| Crystal | Case | Functional | Remark | Result |
|---|---|---|---|---|
| clean (0001)-oriented α-Al2O3 slab | etch step *AlCl + HCl(g) → *AlCl-Cl + H (on 1 O) (HCl splitting its H-Cl bond; once the site has reacted with 1 HCl), surface unit cell of 1.37 nm² | HSE06-D3(BJ)//r2SCAN+rVV10 | not checked against measurements | adsorption energy E_ads prior to reaction, with negative values for exothermic adsorption -0.92 eV; reaction energy relative to the separated reactants -0.41 eV |
| gaseous pyrazine | - | r2SCAN-D4//ωB97X-D3(BJ) | this method's mean absolute error is over its lab check's limit; more diffuse functions might bind the anion more; the ion is at best metastable | electron affinity E(optimized neutral) − E(optimized anion) 0.10 eV |